Computed values

Calculations on orthorhombic CuPtRhSc [Pmmm, No. 47] with DFT-r2SCAN yield a partial DOS of Sc 3d states at E_F per eV and Sc atom of 0.33, a partial DOS of Rh 4d states at E_F per eV and Rh atom of 0.70, a partial DOS of Pt 5d states at E_F per eV and Pt atom of 0.27 and a partial DOS of Cu 3d states at E_F per eV and Cu atom of 0.16.

Calculations on hexagonal Hg3AsS4Cl [P63mc, No. 186] with DFT-r2SCAN yield a computed smallest same-k valence-to-conduction gap with SOC of 2.11 eV.

With DFT-r2SCAN, we obtain for orthorhombic K5AsO4F2 [Amm2, No. 38] an energy above the convex hull of 33 meV atom⁻¹, a cohesive energy of 3.88 eV per atom and a density of 2.74 g/cm³.

With DFT-HSE06, we obtain for Sn2SiSe4 [P21/c] a computed E_gap of 1.81 eV.

Calculations on orthorhombic ZnCu2Mg2 [Immm, No. 71] with DFT-r2SCAN yield an average Bader volume of Mg of 6.7 Å³, an average Bader volume of Cu of 23.0 Å³ and an average Bader volume of Zn of 20.2 Å³.

With DFT-r2SCAN, we obtain for hexagonal Ni7Cr [P-6m2, No. 187] a formation energy from the elements of 0.06 eV per atom.

Calculations on tetragonal Sn3Ni12Fe [P4/mmm, No. 123] with DFT-r2SCAN yield a C11 of 279 GPa, a C12 of 147 GPa, a C13 of 148 GPa, a C33 of 271 GPa, a C44 of 114 GPa and a C66 of 114 GPa.

Calculations on K4LaTb3Se8 [R-3m] with r2SCAN+rVV10 yield a NN Tb–Se separation of 2.89 angstrom, a NN La–Se separation of 2.99 angstrom and a NN K–Se separation of 3.23 angstrom.

With DFT-r2SCAN, we obtain for tetragonal Ni2Fe5 [I4/mmm, No. 139] a plasma energy ħω_p of 6.11 eV, a square root of the mean-square Fermi velocity of 4.42 ×10⁵ m/s, a ρλ of 8.55 ×10⁻¹⁶ Ω m², a minimum unscreened plasma frequency of 5.78 eV, an ω_p,max of 6.27 eV and an electrical resistivity times electron mean free path (ρ·λ) for transport along the best axis of 7.10 ×10⁻¹⁶ Ω m².

With DFT-HSE06, we obtain for monoclinic NpKGeO5 [C2/c, No. 15] a computed direct band gap of 3.30 eV.

Calculations on hexagonal Al5Co2 [P63/mmc, No. 194] with DFT-r2SCAN yield a Co 3d electron count per atom (filled states) of 8.1, a Co 3d-band center vs. E_F (occupied states) of -1.92 eV, an Al 3p electron count per atom (filled states) of 2.2 and an Al 3p-band center vs. E_F (occupied states) of -4.32 eV.

With DFT-r2SCAN, we obtain for MnRu5Ga4 [P4/mmm] a NN Mn–Ru separation of 2.58 angstrom and a NN Ru–Ga separation of 2.58 angstrom.